DFT results

* anatase titanium(IV) oxide, interstitial Zr diffusion, net charge +4: r2SCAN meta-GGA E<sub>mig</sub> for 3D diffusion 2.01 eV
* Ag<sub>3</sub>VSe<sub>3</sub>S in R3m, No. 160, F at the S position, optimal growth conditions for forming the defect: r2SCAN+rVV10 with HSE06 band edges formation energy (E<sub>F</sub> = E<sub>g</sub>/2) 1.31 eV